Computed values

PBEsol+SOC predicts that CuPAsI in Pmm2 has a density of states within about 0.2 eV of the Fermi energy of 0.377 states/eV per atom and a ⟨v_F⟩ of 7.022 10⁵ m/s.
LDA predicts that VWSi4 in No. 65 (-0.5% uniaxial deformation along [100]) has a density of states within about 0.2 eV of the Fermi energy of 0.323 states/eV per atom.
PBEsol+SOC predicts that half-Heusler MgCuBi in F-43m has a density of states within about 0.2 eV of the Fermi energy of 0.180 states/eV per atom, a ⟨v_F⟩ of 7.186 10⁵ m/s, a polycrystalline shear modulus in the Voigt-Reuss-Hill approximation of 29.48 GPa, an aggregate Young's modulus Y (VRH) of 76.28 GPa, a single-crystal elastic constant C11 of 95.26 GPa and a single-crystal elastic constant C12 of 44.81 GPa.
PBE gives TaMoCo6 in No. 123 (pressure: 2.5 GPa) a density of states within about 0.2 eV of the Fermi energy of 0.931 states/eV per atom.
PBE gives LaAsP2 in No. 12 a density of states within about 0.2 eV of the Fermi energy of 0.413 states/eV per atom.
WC gives PdMoTe4 in No. 164 a density of states within about 0.2 eV of the Fermi energy of 0.629 states/eV per atom.
PBE predicts that La2CoHfO6 in No. 225 (using the La2CoTiO6 cell parameters) has a density of states within about 0.2 eV of the Fermi energy of 0.302 states/eV per atom, a spin polarisation of the electronic states near the Fermi level of 82.14 % and a largest atomic spin magnetic moment of 0.827 Bohr magnetons.
PBEsol gives Hf2NiCu in No. 38 (under biaxial strain of +1% in the (001) plane, other dimensions fixed) a density of states within about 0.2 eV of the Fermi energy of 0.979 states/eV per atom, a ⟨v_F⟩ of 2.206 10⁵ m/s and a strain energy per atom of 2.515 meV per atom.